Crystal & Case & Method & Remark & log₁₀ of the first-order rate constant for reaction from the adsorbed state, in s⁻¹, at 800 °C & log₁₀ of the first-order rate constant for reaction from the adsorbed state, in s⁻¹, at 1000 °C \\
\hline
Si(001)-(2×1):H & reaction SiHCl3(g) + H* → SiHCl2* + HCl(g) (exchange with a surface group; the two bonds swap partners) at a surface Si atom, surface cell area 2.36 nm² & transition-state theory on ωB97M-V//r2SCAN+rVV10 & not checked against measurements & 3.0 & 4.5 \\